Q: What does TASK give for near-interfacial V_O defect with one N atom added, a-HfO2 on a-In2O3 (a-HfO2 side of interface 1, d = 5.4 Å) (remark: one site in one model; a metastable level in HSE06; the defect moves or rebonds away from this site; includes a wider rearrangement of the stack; an unsure charge correction; the same calculation in HSE06 missed its lab check)?
A: The (+4/+3) charge transition level above the VBM of amorphous In2O3 is 0.46 eV.